Simulation summary

DFT-r2SCAN predicts that orthorhombic La2PdZn3 [Pmm2, no. 25] has a volume of 23 Å³ per atom.
DFT-r2SCAN predicts that tetragonal BaMgGaGe2 [I-4m2, no. 119] has a volume of 24 Å³ per atom.
DFT-r2SCAN gives Ba3In2Sn3 [Cmcm] a computed band gap with spin-orbit coupling of 0.00 eV.
DFT-r2SCAN predicts that rhombohedral Sc2MnZn16 [R3m, no. 160] has a states at the Fermi level per eV per atom of its element (Sc 3d) of 0.95, a states at the Fermi level per eV per atom of its element (Mn 3d) of 0.62 and a states at the Fermi level per eV per atom of its element (Zn 3d) of 0.007.
DFT-r2SCAN gives monoclinic Sm(SO4)(OH) [P21/c, no. 14] a distance to the next valence band of 0.00 eV.
DFT-r2SCAN predicts that orthorhombic ordered Mg1.5Zn0.5Ga [Ibam, no. 72] has an interband ε2 (0.5 eV) of 44, an interband ε2 (0.75 eV) of 36, an interband ε2 (1 eV) of 32, an interband ε2 (1.25 eV) of 20, an interband ε2 (1.5 eV) of 18 and an interband ε2 (2 eV) of 53.
r2SCAN+rVV10 gives C6H9NO6 [Cc] an electron density of states mass of 4.6 m_e, an effective density of conduction states at 300 K of 2.5e+20 per cm³, a distance to the next conduction band of 0.32 eV, a hole mass of 25 m_e, a hole density of states mass of 16 m_e and an effective density of valence states at 300 K of 1.6e+21 per cm³.
DFT-r2SCAN gives orthorhombic Ac3AgHg2 [Cmmm, no. 65] an electrons per atom (filled shells, Hg 5d) of 9.8 and a band centre from the Fermi level (filled shells, Hg 5d) of -7.75 eV.
DFT-r2SCAN gives orthorhombic BaMgAl [Pnma, no. 62] a wavelength (dip in reflectance) of 580 nm and a reflectance (dip in reflectance) of 52 %.
DFT-r2SCAN gives Rh8Sn [I4/mmm] a reflectance (450 nm) of 71 %, a reflectance (550 nm) of 72 %, a reflectance (633 nm) of 74 % and a reflectance (650 nm) of 75 %.
DFT-r2SCAN gives orthorhombic SrPd2As [Pnma, no. 62] an electrons per atom (filled shells, Pd 4d) of 9.5, a band centre from the Fermi level (filled shells, Pd 4d) of -3.00 eV, an electrons per atom (filled shells, As 4s) of 1.6, a band centre from the Fermi level (filled shells, As 4s) of -11.69 eV, an electrons per atom (filled shells, As 4p) of 4.0 and a band centre from the Fermi level (filled shells, As 4p) of -3.72 eV.
DFT-r2SCAN predicts that LiMgIrH6 [P-43m] has a mean Bader basin volume (Li) of 3.7 Å³, a mean Bader basin volume (Mg) of 5.6 Å³, a mean Bader basin volume (Ir) of 20.8 Å³ and a mean Bader basin volume (H) of 7.2 Å³.